Calculated properties

DFT-PBEsol run on FeAl (iron monoaluminide) (Imma), (001)-oriented surface, 12.3 Å film finished: magnetic moment = 0.9 μB per atom